{"compound": "bare C54-TiSi2(001)", "system": "recoil ejection of Si from the surface, kick along the outward normal to the Si atom, which has 4 Si-Ti and 3 Si-Si bonds to the surface and is outermost, 1.57 nm² cell at 0 K, one trajectory after a recoil of 5.949 eV", "method": "r²SCAN molecular dynamics", "change in potential energy ΔU at t = 80.44 fs [eV]": 4.82, "change in potential energy ΔU at t = 107.01 fs [eV]": 5.13, "change in potential energy ΔU at t = 138.81 fs [eV]": 5.16}